First-principles data

| Compound | Symmetry | Method | Result |
|---|---|---|---|
| Ba2Ca2SiGeO8 | Pm | HSE06 | density ρ 4.393 g/cc; average nearest-neighbor distance ⟨d_NN⟩ 1.909 Å; lattice parameter a 5.643 Å; b-axis lattice constant 5.823 Å; c-axis length 7.060 Å; angle β between the conventional lattice vectors a and c 108.1 deg |
| ZnP2 | P63/mmc | HISS+SOC | lowest Γ-point phonon frequency excluding acoustic modes (imaginary reported as negative) 38.28 cm^-1 |